Simulation summary

PET-OMAD-S (machine-learned potential) predicts that Rh5InAl4 in P4/mmm, tetragonal has a formation energy of -0.96 eV per atom.
SCAN gives BaSrZn2Sn2 in P-3m1, trigonal (remark: doubtful: it includes the strain energy of another functional's geometry) a formation energy of -0.62 eV per atom.
DFT (PBEsol) gives Mo2CoNiSi2 in F-43m a formation energy of -0.13 eV per atom.
PET-OMat-S (machine-learned potential) predicts that BaPd2In5 in Immm, orthorhombic has a formation energy of -0.50 eV per atom.
r2SCAN meta-GGA predicts that Y2SO6 in I-42m, tetragonal has a formation energy of -2.95 eV per atom.
r2SCAN meta-GGA predicts that Ba2CuBr6 in I4/mmm has a formation energy of -1.89 eV per atom.
rev-vdW-DF2 gives Na2PdSe2 in Cmc21 (remark: doubtful: it includes the strain energy of another functional's geometry) a formation energy of -0.80 eV per atom.
DFT-LDA gives Ir5NiGe4 in Pm, monoclinic (remark: doubtful: it includes the strain energy of another functional's geometry) a formation energy of -0.06 eV per atom.
r2SCAN meta-GGA gives CaAgSb in P-6m2, hexagonal a formation energy of -0.76 eV per atom.
DFT (PBEsol) gives Cs2CdClI3 in Immm a formation energy of -1.40 eV per atom.
DFT (PBEsol) predicts that KCoSe2 in C2/c (remark: not the ground state) has a formation energy of -0.57 eV per atom.
PBEsol+D3(BJ) predicts that In3GaN4 in P3m1 (remark: doubtful: it includes the strain energy of another functional's geometry) has a formation energy of -0.15 eV per atom.
r2SCAN meta-GGA gives Ni5Co2SiGe3 in P3m1, trigonal (remark: doubtful: it includes the strain energy of another functional's geometry) a formation energy of -0.16 eV per atom.
SCAN+rVV10 predicts that TiNbSb in P4/nmm, tetragonal has a formation energy of -0.39 eV per atom.
DFT-LDA gives W3S2Te4 in P3m1 (remark: doubtful: it includes the strain energy of another functional's geometry) a formation energy of -0.33 eV per atom.
DFT (PBEsol) predicts that Ti5Nb in P6/mmm, hexagonal has a formation energy of 0.05 eV per atom.